| Crystal | System | Functional | Mean bond length from Al to the ligand's sulfuryl O [Å] | Al–water bond distance (avg.) [Å] | Count of donated hydrogen bonds to outer-sphere water | Total number of HBs accepted from the outer solvating waters |
|---|---|---|---|---|---|---|
| [Al(SO4)2(H2O)4]⁻ in aqueous solution | octahedral, singlet, ligand bound by 2 sulfuryl O; ligand, in any protonation state: sulfate | B3LYP-D4/C-PCM with 12 explicit outer waters | 1.888 | 1.919 | 4 | 7 |